compound & system & theory & remark & result \\
\hline
(Hf, C)-codoped rock-salt Al0.67Sc0.33N with 8.33% of the cations replaced by Hf and 8.33% of the anions by C & stress-free, one quasi-random Al28Sc16Hf4C4N44 cell & r2SCAN+rVV10 & - & unit-cell volume per cation site 19.61 Å³ \\
held-flat layered hexagonal AlN with 6.25% O substituting on the anion sublattice and 2.08% charge-compensating vacancies on the cation sublattice & clamped to the wurtzite phase's (0001) plane at -2% biaxial strain, Al47N45O3 cell & r2SCAN+rVV10 & - & unit-cell volume per cation site 18.02 Å³; c-to-a ratio 1.479; in-plane film stress, averaged over the two in-plane directions (tensile > 0) -49.1 GPa \\
wurtzite ZnO with 4.17% Na and 4.17% Y on the cation sublattice & stress-free, one quasi-random Zn44Na2Y2O48 cell, lowest unconstrained path found for polarization reversal in 48 formula units & r2SCAN+rVV10 & - & saddle-point volume per cation site 24.45 Å³; transition-state c/a ratio 1.585; theoretical energy band gap (at the transition state) 1.33 eV \\
polar orthorhombic (Pca21) HfO2 with Ti on 12.5% of the cation sites & (001) film at -2% biaxial strain, one quasi-random Hf28Ti4O64 cell, uniform polarization reversal through the tetragonal structure & r2SCAN+rVV10 & the tetragonal structure is distorted & saddle-point volume per cation site 31.80 Å³; theoretical energy band gap (at the transition state) 3.43 eV \\
wurtzite-structure AlN with 6.25% cation-site occupancy by zirconium and 2.08% charge-compensating metal-site vacancies & (0001) film at -2% biaxial strain, one quasi-random Al44Zr3N48 cell, uniform polarization reversal through the layered hexagonal structure & r2SCAN+rVV10 & - & saddle-point volume per cation site 18.84 Å³; transition-state c/a ratio 1.481; theoretical energy band gap (at the transition state) 2.85 eV \\
sodium and gallium co-doped zinc blende ZnO, 16.7 at.% Na and 16.7 at.% Ga on the cation sublattice & stress-free, one quasi-random Zn32Na8Ga8O48 cell & r2SCAN+rVV10 & - & unit-cell volume per cation site 24.20 Å³ \\
polar orthorhombic (Pca21) HfO2 with Al on 12.5% of the cation sites and W on 6.25% of the cation sites & stress-free, one quasi-random Hf26Al4W2O64 cell, lowest unconstrained path found for polarization reversal in 32 formula units & r2SCAN+rVV10 & - & saddle-point volume per cation site 32.83 Å³; theoretical energy band gap (at the transition state) 2.63 eV \\
Ca-Zr co-doped h-BN-like GaN (8.33% Ca, 8.33% Zr of cation sites), constrained to be planar & clamped to the wurtzite phase's (0001) plane at 0% biaxial strain, one quasi-random Ga40Ca4Zr4N48 cell & r2SCAN+rVV10 & - & unit-cell volume per cation site 23.15 Å³; c-to-a ratio 1.535; in-plane film stress, averaged over the two in-plane directions (tensile > 0) -17.1 GPa \\
wurtzite AlN with 8.33% Zn and 8.33% Zr on the cation sublattice & (0001) film at -1% biaxial strain, one quasi-random Al40Zn4Zr4N48 cell, lowest unconstrained path found for polarization reversal in 48 formula units & r2SCAN+rVV10 & - & saddle-point volume per cation site 21.79 Å³; transition-state c/a ratio 1.636; theoretical energy band gap (at the transition state) 2.66 eV \\
N-doped tetragonal (P42/nmc) HfO2 with N on 3.12% of anion sites and charge-compensating O vacancies on 1.56% of O sites & clamped to the polar phase's (001) plane at 0% biaxial strain, in its own lowest orientation, Hf32O61N2 cell & r2SCAN+rVV10 & the tetragonal cell is distorted, and is tetragonal only on average & unit-cell volume per cation site 33.25 Å³; in-plane film stress, averaged over the two in-plane directions (tensile > 0) 0.4 GPa \\
wurtzite AlN with 37.5% Mg and 12.5% Mo on the cation sublattice & stress-free, one quasi-random Al24Mg18Mo6N48 cell, uniform polarization reversal through the layered hexagonal structure & r2SCAN+rVV10 & an electronic state is unsure & saddle-point volume per cation site 22.35 Å³; transition-state c/a ratio 1.399 \\
Ca-Hf co-doped h-BN-like AlN (16.7% Ca, 16.7% Hf of cation sites), constrained to be planar & clamped to the wurtzite phase's (0001) plane at 0% biaxial strain, one quasi-random Al32Ca8Hf8N48 cell & r2SCAN+rVV10 & - & unit-cell volume per cation site 21.88 Å³; c-to-a ratio 1.408; in-plane film stress, averaged over the two in-plane directions (tensile > 0) -23.0 GPa \\
cation-deficient rocksalt ZnO with 8.33% In and 4.17% compensating vacancies on the cation sublattice & stress-free, one quasi-random Zn42In4O48 cell & r2SCAN+rVV10 & - & unit-cell volume per cation site 19.72 Å³ \\
wurtzite ZnO with Na on 25% of the cation sites and Al on 25% of the cation sites & stress-free, one quasi-random Zn24Na12Al12O48 cell & r2SCAN+rVV10 & - & unit-cell volume per cation site 23.85 Å³; c-to-a ratio 1.578; average internal parameter u 0.3843 \\
Y- and Mo-codoped o-Hf0.5Zr0.5O2 (Pca2₁), Y at 12.5% and Mo at 6.25% of the cation sublattice & stress-free, one quasi-random Hf13Zr13Y4Mo2O64 cell, uniform polarization reversal through the tetragonal structure & r2SCAN+rVV10 & the tetragonal structure is distorted & saddle-point volume per cation site 34.44 Å³; theoretical energy band gap (at the transition state) 2.27 eV \\
wurtzite GaN with 8.33% Ca and 4.17% Nb on the cation sublattice & stress-free, one quasi-random Ga42Ca4Nb2N48 cell, lowest unconstrained path found for polarization reversal in 48 formula units & r2SCAN+rVV10 & - & saddle-point volume per cation site 24.24 Å³; transition-state c/a ratio 1.629; theoretical energy band gap (at the transition state) 1.86 eV \\
non-polar orthorhombic (Pbcn) HfO2 with Sc on 6.25% of the cation sites and H on 3.12% of the anion sites & stress-free, one quasi-random Hf30Sc2O62H2 cell & r2SCAN+rVV10 & - & unit-cell volume per cation site 36.37 Å³ \\
antipolar orthorhombic (Pbca) ZrO2 with La on 6.25% of the cation sites and compensating vacancies on 1.56% of the O sites & clamped to the polar phase's (111) plane at +2% biaxial strain, in its own lowest orientation, one quasi-random Zr30La2O63 cell & r2SCAN+rVV10 & - & unit-cell volume per cation site 35.06 Å³; in-plane film stress, averaged over the two in-plane directions (tensile > 0) 6.2 GPa \\
wurtzite GaN with 8.33% Ca and 8.33% Ti on the cation sublattice & (0001) film at +2% biaxial strain, one quasi-random Ga40Ca4Ti4N48 cell, lowest unconstrained path found for polarization reversal in 48 formula units & r2SCAN+rVV10 & - & saddle-point volume per cation site 24.62 Å³; transition-state c/a ratio 1.577; theoretical energy band gap (at the transition state) 1.98 eV \\
Ca-Ge co-doped h-BN-like AlN (25% Ca, 25% Ge of cation sites), constrained to be planar & stress-free, one quasi-random Al24Ca12Ge12N48 cell & r2SCAN+rVV10 & - & unit-cell volume per cation site 23.04 Å³; c-to-a ratio 1.279 \\
Sr-doped antipolar orthorhombic Pbca Hf0.5Zr0.5O2 with 3.12% Sr on the cation sites and 1.56% charge-compensating O vacancies on the O sites & clamped to the polar phase's (001) plane at +3% biaxial strain, in its own lowest orientation, one quasi-random Zr16Hf15SrO63 cell & r2SCAN+rVV10 & - & unit-cell volume per cation site 34.55 Å³; in-plane film stress, averaged over the two in-plane directions (tensile > 0) 9.7 GPa \\
ZrO2, tetragonal, S.G. P42/nmc, cation sites 6.25% Y and 3.12% Mo & stress-free, one quasi-random Zr29Y2MoO64 cell & r2SCAN+rVV10 & - & unit-cell volume per cation site 33.83 Å³ \\
wurtzite AlN with Mg and Zr substituting for 25% and 25% of all cations, respectively, and confined to every second (0001) plane & stress-free, Al24Mg12Zr12N48 cell, uniform polarization reversal through the layered hexagonal structure & r2SCAN+rVV10 & - & saddle-point volume per cation site 23.23 Å³; transition-state c/a ratio 1.255; theoretical energy band gap (at the transition state) 1.98 eV \\
antipolar orthorhombic (Pbca) Hf0.5Zr0.5O2 with Sc on 12.5% of the cation sites and compensating vacancies on 3.12% of the O sites & clamped to the polar phase's (111) plane at 0% biaxial strain, in its own lowest orientation, one quasi-random Hf14Zr14Sc4O62 cell & r2SCAN+rVV10 & - & unit-cell volume per cation site 33.29 Å³; in-plane film stress, averaged over the two in-plane directions (tensile > 0) 0.3 GPa \\
polar o-Hf0.5Zr0.5O2 with 3.12% of the cations replaced by Ba and 1.56% of the O sites left vacant as compensation & (001) film at -1% biaxial strain, one quasi-random Zr16Hf15BaO63 cell, uniform polarization reversal through the tetragonal structure & r2SCAN+rVV10 & - & saddle-point volume per cation site 33.46 Å³; theoretical energy band gap (at the transition state) 4.32 eV \\
wurtzite Al0.75Sc0.25N with 8.33% Mg and 8.33% Zr on the cation sublattice & stress-free, one quasi-random Al28Sc12Zr4Mg4N48 cell, uniform polarization reversal through the layered hexagonal structure & r2SCAN+rVV10 & - & saddle-point volume per cation site 22.60 Å³; transition-state c/a ratio 1.289; theoretical energy band gap (at the transition state) 1.82 eV \\
wurtzite AlN with 8.33% Sr and 8.33% Hf on the cation sublattice & stress-free, one quasi-random Al40Sr4Hf4N48 cell, uniform polarization reversal through the layered hexagonal structure & r2SCAN+rVV10 & - & saddle-point volume per cation site 21.79 Å³; transition-state c/a ratio 1.276; theoretical energy band gap (at the transition state) 2.60 eV \\
wurtzite GaN with 4.17% Mg and 2.08% Ta on the cation sublattice & stress-free, one quasi-random Ga45Mg2TaN48 cell, uniform polarization reversal through the layered hexagonal structure & r2SCAN+rVV10 & - & saddle-point volume per cation site 22.32 Å³; transition-state c/a ratio 1.413; theoretical energy band gap (at the transition state) 1.86 eV \\
h-BN-like ZnO with 12.5% Ga and 6.25% compensating vacancies on the cation sublattice, constrained to be planar & stress-free, one quasi-random Zn39Ga6O48 cell & r2SCAN+rVV10 & - & unit-cell volume per cation site 22.13 Å³; c-to-a ratio 1.305 \\
ZrO2 in the antipolar orthorhombic phase, space group Pbca (No. 61) & clamped to the polar phase's (101) plane at +2% biaxial strain, in its own lowest orientation & r2SCAN+rVV10 & - & unit-cell volume per cation site 34.55 Å³; in-plane film stress, averaged over the two in-plane directions (tensile > 0) 8.2 GPa \\
Mg- and Nb-codoped o-Hf0.5Zr0.5O2 (Pca2₁), Mg at 6.25% and Nb at 12.5% of the cation sublattice & stress-free, one quasi-random Hf13Zr13Nb4Mg2O64 cell & r2SCAN+rVV10 & - & unit-cell volume per cation site 33.08 Å³; average polar anion displacement relative to the fluorite structure 0.278 angstrom \\
rock salt-type AlN:In,Lu (4.17% In, 4.17% Lu, relative to all cations) & stress-free, one quasi-random Al44In2Lu2N48 cell & r2SCAN+rVV10 & - & unit-cell volume per cation site 17.31 Å³ \\